Computed values

## YNi₂B₂C (I4/mmm)
PBE0 results
volume: 11 Å³ per atom